crystal	symmetry	case	theory	remark	result
monoclinic AlIn3Cu4O8	C2/m, #12	+1.5% biaxial strain parallel to (001)	GGA-PBEsol	doubtful	hole eff. mass (directional harmonic avg.) 3.436 m_0
orthorhombic WTiO5	Pmn21, #31	+0.8% biaxial strain parallel to (001)	GGA-PBE	-	hole eff. mass (directional harmonic avg.) 2.334 m_0; total energy per atom referenced to zero strain 1.129 meV/atom; mean in-plane stress (negative in compression) 1.621 GPa
CsKH6HfO6	R3	-	GGA-PBE	doubtful: it relaxed to a cell whose proportions differ from the given one's by over 8%	hole eff. mass (directional harmonic avg.) 3.254 m_0
BaSrHf2O6	P4/mmm	+1% uniaxial strain along [110]	GGA-PBE	doubtful	hole eff. mass (directional harmonic avg.) 1.298 m_0